Calculated properties

tetragonal Ti2VPtN (space group P4/mmm), -1.5% (110) biaxial strain, out-of-plane dimension fixed by DFT-r2SCAN -> calculated band gap 0.0 eV
orthorhombic SeO2 (selenium dioxide) (space group Pmc21), +1.5% isotropic strain within the (100) plane by r2SCAN+D3(BJ) -> median energy of the optical transitions 7.232 eV, energy relative to the unstrained cell 0.525 meV/atom, mean in-plane stress, positive in tension 0.814 GPa
orthorhombic PbSnMgSe3 (space group Imm2) by DFT-r2SCAN -> calculated smallest direct gap 1.092 eV
TaS3 (space group Cmcm) by rVV10 -> formation energy -0.9 eV/atom